DFT results

Q: What does r²SCAN+rVV10 give for MoSn3As6 (space group P-1)?
A: The density is 6.67 g/cm³, the energy above competing phases is 90 meV/atom, the cohesive energy is 3.53 eV/atom and the states at Fermi level is 0.36 per eV per atom.

Q: What does GGA-PBEsol give for Sb2 Te3 (space group R-3m)?
A: The density is 6.60 g/cm³, the energy above competing phases is -31 meV/atom and the states at Fermi level is 0.00 per eV per atom.
Experimentally, Sb2 Te3 (R-3m) has a density of 6.52 g/cm³ (rhombohedral, 298 K).

Q: What does r²SCAN give for Au4TaF5 (space group P21/m) (no spin)?
A: The density is 10.11 g/cm³, the cohesive energy is 4.64 eV/atom and the states at Fermi level is 0.113 per eV per atom.

Q: What does r²SCAN give for C1 Mo2 Nb3 (space group P4_132)?
A: The density is 8.72 g/cm³, the energy above competing phases is 265 meV/atom, the cohesive energy is 6.45 eV/atom and the states at Fermi level is 0.82 per eV per atom.

Task: estimate the r²SCAN+rVV10 result for FeSiO3 (space group P21/c).
Answer: density 4.07 g/cm³ and cohesive energy 6.01 eV/atom
In experiments on it, the density is 3.9 g/cm³ (clinoferrosilite).

Task: estimate the r²SCAN+U result for Ga2 Mn1 O6 Sr1 (space group C2/m).
Answer: density 4.85 g/cm³

Q: What does r²SCAN+rVV10 give for S1 Se1 Zn2 (space group Pca2_1)?
A: The density is 4.82 g/cm³, the energy above competing phases is 7 meV/atom and the cohesive energy is 3.18 eV/atom.

Task: estimate the r²SCAN result for Ca3SiSe5 (space group P21/m).
Answer: density 3.57 g/cm³, energy above competing phases 60 meV/atom and cohesive energy 4.28 eV/atom

Task: estimate the r²SCAN+rVV10 result for Ag2ZnCoS3 (space group Pm).
Answer: density 5.90 g/cm³, energy above competing phases 73 meV/atom, cohesive energy 3.62 eV/atom and states at Fermi level 0.04 per eV per atom

Q: What does r²SCAN give for Sr4SnO5 (space group I4/mmm)?
A: The density is 4.82 g/cm³, the energy above competing phases is 349 meV/atom and the cohesive energy is 4.83 eV/atom.

Q: What does r²SCAN+rVV10 give for Ag1 Cu2 O4 Sb1 (space group Pm)?
A: The density is 6.63 g/cm³, the energy above competing phases is 101 meV/atom, the cohesive energy is 4.10 eV/atom and the states at Fermi level is 0.09 per eV per atom.

Task: estimate the r²SCAN result for Cu1 Mg1 Mo2 N3 (space group Pc).
Answer: density 7.45 g/cm³, energy above competing phases 48 meV/atom, cohesive energy 5.18 eV/atom and states at Fermi level 0.16 per eV per atom